First-principles data

PtSi (space group I4/mcm), (100) slab, 8.2 Å thick layer by AM05 → density of states within about 0.2 eV of the Fermi energy 0.357 states/eV per atom
RhCo3Ni2Al6 (space group C2/m), (001) surface, 6.1 Å film by GGA-PBEsol → density of states within about 0.2 eV of the Fermi energy 0.572 states/eV per atom, largest atomic spin magnetic moment 0.026 μ_B
LaRuPdSi2 (space group I-4m2), (100) surface, 10.3 Å film by MGGAC → density of states within about 0.2 eV of the Fermi energy 0.450 states/eV per atom
Ag3Cu2 (space group P4mm), (110) slab, 4.0 Å thick layer by r²SCAN+D3(BJ)+SOC (remark: doubtful) → density of states within about 0.2 eV of the Fermi energy 0.236 states/eV per atom
CoPt3Ni2 (space group C2/m), (100) slab, 19.4 Å thick layer by PBEsol+SOC → density of states within about 0.2 eV of the Fermi energy 1.429 states/eV per atom, largest atomic spin magnetic moment 1.929 μ_B, maximum on-site orbital magnetic moment (absolute value) 0.125 μ_B
Ag4Cu, (001) thin film, thickness ≈ 11 Å, indexed as {103} in the underlying tetragonal cell by GGA-PBEsol → density of states within about 0.2 eV of the Fermi energy 0.301 states/eV per atom
BaPdNiGa (space group R3m) by LDA → density of states within about 0.2 eV of the Fermi energy 0.519 states/eV per atom, Fermi velocity averaged over the Fermi surface 4.387 10⁵ m/s
MnNi2Al3, (110) thin film, approx. thickness 8 Å, Ga instead of the outermost Al by HSEsol → density of states within about 0.2 eV of the Fermi energy 0.277 states/eV per atom, spin polarization near the Fermi level 0.04 %, largest atomic spin magnetic moment 3.952 μ_B
V7Co6 (space group R-3m), (10-11) surface, 4.0 Å film by vdW-DF2 → density of states within about 0.2 eV of the Fermi energy 1.826 states/eV per atom
Y4Zn3Sn (space group R-3m), (10-10) surface, 7.3 Å film by HSEsol → density of states within about 0.2 eV of the Fermi energy 0.660 states/eV per atom
SrMg2Y (space group P4/mmm) by optB88-vdW → density of states within about 0.2 eV of the Fermi energy 1.061 states/eV per atom, Fermi velocity averaged over the Fermi surface 2.674 10⁵ m/s
Pr2Fe2O3Se2 (space group I4/mmm) by GGA-PBEsol (remark: doubtful) → density of states within about 0.2 eV of the Fermi energy 2.173 states/eV per atom
orthorhombic YFeO3 (space group Pnma), (100) slab, 8.3 Å thick layer by r²SCAN → density of states within about 0.2 eV of the Fermi energy 0.278 states/eV per atom, spin polarization near the Fermi level -23.64 %, largest atomic spin magnetic moment 3.921 μ_B
SrPd2Si2 (space group I4/mmm), (100) surface, 10.7 Å film by HSEsol → density of states within about 0.2 eV of the Fermi energy 0.410 states/eV per atom
RhZnSb (space group F-43m), (110) surface, 8.6 Å film by HSE06 → density of states within about 0.2 eV of the Fermi energy 0.449 states/eV per atom
Hf2ZrRhAu2Al3 (space group Amm2), (010) slab, 17.4 Å thick layer by optB88-vdW → density of states within about 0.2 eV of the Fermi energy 0.537 states/eV per atom